Simulation summary

1. CoMo$_2$B$_2$ (100) surface (Immm, no. 71), 11.0 Å thin film: r2SCAN meta-GGA average nearest-neighbor distance 2.056 Å, slab thickness between the outermost nuclei 9.336 Å, shortest interatomic distance 1.827 Å
2. YMg$_2$Sr (110) surface (P4/mmm, no. 123), 5.6 Å thin film: r2SCAN meta-GGA average nearest-neighbor distance 3.214 Å, slab thickness between the outermost nuclei 2.944 Å, shortest interatomic distance 3.087 Å
3. TlBaSb (10$\bar{1}$0) surface (P6$_3$mc, no. 186), 8.4 Å thin film: GGA-PBEsol average nearest-neighbor distance 3.114 Å, slab thickness between the outermost nuclei 7.179 Å, shortest interatomic distance 3.016 Å
4. AlInTe$_3$ (010) surface (P2$_1$/c, no. 14), 8.1 Å thin film: r2SCAN meta-GGA average nearest-neighbor distance 2.618 Å, slab thickness between the outermost nuclei 7.408 Å, shortest interatomic distance 2.511 Å